Calculated properties

Task: estimate the r2SCAN ΔSCF on r2SCAN+rVV10 geometries result for a surface Rh atom (bonded to 9 Rh, and to S of the adsorbate; 0.1 Å above the adsorbate-free surface's top heavy atom; one of 2 alike) beside intact adsorbed H2S on bare Rh(111) (coverage 1.01 per nm²) (remark: at best metastable, as a reacted form is lower).
Answer: Rh 3d5/2 core-level binding energy (CLBE, Fermi-level reference, aligned to one measured peak) 307.07 eV, ΔEB(Rh 3d5/2) relative to the substrate line -0.15 eV, initial-state part of BE(Rh 3d5/2) − BE(substrate Rh 3d5/2) -0.30 eV and Rh 3d5/2 core-level shift from the substrate line (final-state part only) 0.15 eV